DFT results

PbSnS₂ (101̄0) in R3̄m, slab thickness = 7.3 Å | PBEsol | CBM depth below vacuum 4.30 eV
Sn2S3Se in Cm, sheet, 3 layers | PBE+D3(BJ) (remark: doubtful) | CBM depth below vacuum 5.12 eV
BaCd2SbBi in P3m1, (11-20) surface, 9.9 Å film | PBE | CBM depth below vacuum 3.29 eV
2H-CdI2 in P-3m1, sheet, 4 layers | PBE | CBM depth below vacuum 3.91 eV
Cs₂Se₃ (1 0 0) in Cmc2₁, slab thickness = 12.2 Å | PBEsol | CBM depth below vacuum 3.55 eV
GeBiSbTe₄ in Cm, atomically thin sheet, 1-layer slab | PBE+rVV10L (remark: doubtful) | CBM depth below vacuum 4.86 eV
ordered Ga₀.₅Al₀.₅As (112̄0) in R3m, slab thickness = 4.0 Å | PBEsol | CBM depth below vacuum 3.77 eV
thallium(I) metavanadate (0 1 0) in Pbcm, slab thickness = 11.0 Å | AM05 | CBM depth below vacuum 3.91 eV
InSc₂N₃ (0 1 0) in Immm, slab thickness = 9.1 Å | PBEsol | CBM depth below vacuum 3.00 eV
trisilicon tetranitride, slab cut parallel to the (0001) plane, ≈7 Å thick, N → P substitution at the outermost N sites | PBE+D3(BJ) | CBM depth below vacuum 4.30 eV
SnGe3 in P-3m1, (10-10) surface, 14.4 Å film, hydrogen-capped | PBE0+D3(BJ)-ATM | CBM depth below vacuum 3.40 eV
příbramite (copper antimony diselenide) in Pnma, (0 1 0) slab, slab thickness = 6.1 Å | PBE | CBM depth below vacuum 4.20 eV; vs measured: CuSbSe2 (Pnma): electron affinity = 3.84 eV (hydrazine solution-processed film, from valence band edge plus gap)
CsI in Fm-3m, (110) surface, 13.9 Å film | HSE06@PBE | CBM depth below vacuum 1.50 eV; vs measured: CsI (Pm-3m): electron affinity = 0.1 eV
ordered Zr₀.₅Ti₀.₅S₂ (0 1 0) in P2₁/m, slab thickness = 7.3 Å | r2SCAN | CBM depth below vacuum 5.07 eV
cinnabar-type cadmium(II) telluride (101̄0), slab thickness = 9.1 Å | PBEsol | CBM depth below vacuum 4.41 eV; vs measured: CdTe (cubic, F-43m): electron affinity = 4.28 eV
SnPt₃S₈ in P3̄m1, atomically thin sheet, 1-layer slab | HSE06 | CBM depth below vacuum 4.54 eV